Simulation summary

- one Ga atom on free-standing monolayer 1H-MoTe2 with one Mo vacancy: HSE06+rVV10 on r2SCAN+rVV10 geometries (remark: not checked against measurements; the highest hop lies on one face, not in the crossing; assumes that the spin changes freely; leaving the opening costs more) energy barrier for passing through the monolayer from its lowest-energy site 2.27 eV
- single Nb atom on freestanding GaSe monolayer with one Se vacancy in the top Se layer: HSE06+rVV10 on r2SCAN+rVV10 geometries (remark: not checked against measurements; assumes that the spin changes freely; leaving the opening costs more) energy barrier for passing through the monolayer from its lowest-energy site 3.72 eV
- one Ga atom on free-standing monolayer InSe with one Se vacancy in the upper face: RPBE on r2SCAN+rVV10 geometries (remark: not checked against measurements; a lower state that displaces an atom of the sheet isn't counted) energy barrier for passing through the monolayer from its lowest-energy site 1.24 eV
- single Re atom on freestanding GaS monolayer with one S vacancy in the top S layer: RPBE on r2SCAN+rVV10 geometries (remark: not checked against measurements; the top is a crossing of two electronic states; the highest hop lies on one face, not in the crossing; leaving the opening costs more) energy barrier for passing through the monolayer from its lowest-energy site 5.61 eV